Computed values

compound, symmetry, system, functional, elastic-constant Debye temperature TD [K], experiment
IrCu, P4/mmm, -, DFT (PBE), 300.1, -
CaSrO4, C2/m, -, MACE-MPA-0+D3(BJ) (machine-learned potential), 399.0, -
Al4P3As, Amm2, -, MACE-MPA-0+D3(BJ) (machine-learned potential), 469.5, -
CuAu-ordered InGaP2, P-4m2, -, DFT-LDA, 356.1, -
wurtzite AlP, P63mc, -, DFT (PBEsol), 524.5, AlP (F-43m): Debye temperature = 687 K (300 K)
WSi, Cmmm, -, DFT (PBEsol), 364.1, -
MnS, Cmc21, -, r2SCAN meta-GGA, 275.1, "MnS (NaCl type, Fm-3m): Debye temperature = 299 K (298 K, diffraction, X-ray Debye-Waller factors)"
Mg3P2, P-3m1, -, r2SCAN meta-GGA, 448.8, -
BGaAlP3, Imm2, -, PET-MAD-S 1.6 (machine-learned potential), 588.9, -
B2 NiAl, Pm-3m, -, PET-OMAD-S (machine-learned potential), 467.8, -
SnSi3C2Ge2, Cmm2, -, GFN1-xTB (tight binding), 416.3, -
Zr3GeO8, Cmmm, on the lattice of Sn3GeO8, DFT (PBE), 618.0, -
RbBiTe2, P63/mmc, -, DFT (PBE), 151.1, -
rock salt GeSe, -, -, DFT (PBEsol), 345.9, -
Ag2O, P-3m1, lattice fixed to that of Ag2F, DFT (PBE), 191.4, unstrained Ag2O (Pn-3m): Debye temperature = 90 K
GeS, Fm-3m, -, DFT-LDA, 438.4, -
GaAlN2, R3m, -, DFT (PBE), 723.1, -
BiInGa2O6, P-3m1, -, DFT-LDA, 423.2, -
Al2PAs, P-4m2, -, DFT (PBEsol), 442.1, -
rock-salt ScN, Fm-3m, -, DFT (PBE), 878.1, Debye temperature = 721 K
CdZnO2, P3m1, -, DFT (PBE), 224.7, -
BaLi2Se2, I4/mmm, -, DFT-LDA, 286.9, -
6H-SiC, -, starting from the P63mc structure, SevenNet-l3i5+D3(BJ) (machine-learned potential), 945.1, "Debye temperature = 1200 K (6H, 300 K)"
YScAl2O6, P-3m1, -, DFT (PBE), 690.2, -